We ran DFT-HSE06 on a vanadium substitutional in cubic diamond (carbon) (charge -1, spin 1, about Td symmetry, nucleus: C with 3 C at 1.49 Å and 1 V at 1.82 Å, 1.82 Å from the atom with the most spin, mean of 4 alike) and found that its isotropic HFCC for ¹³C is -14.0 MHz, its dipolar ¹³C hyperfine coupling constant T (A∥ = a_iso + 2T) is 0.54 MHz, its ∫(ρ↑ − ρ↓) dV over the atom's Voronoi cell is 0.010 electrons, its local s-channel spin population (PAW-sphere projection) is -0.005 electrons and its p-orbital spin population in the atom's PAW sphere is -0.030 electrons.